DFT results

Calculations on Ag3HgLi12 [Pm-3m, No. 221] with PBE+D3 (remark: doubtful: it includes the strain energy of another functional's geometry) yield an energy of mixing from HgLi3 and AgLi3 in the Fm-3m structure of 2.218 meV/atom.